Calculated properties

We ran RPBE//r²SCAN+rVV10 on the reaction Al(NMe2)2* + F* → Al vacancy + AlF(NMe2)2(g) at a top Al atom (originally bonded to 3 O and 3 F) on fluorinated α-Al2O3(0001), with 15.3 F per nm² (1.37 nm² cell) (remark: not checked against measurements; a state may be metastable) and found that its energy cost of releasing the etch product from the surface into the gas phase is -0.18 eV.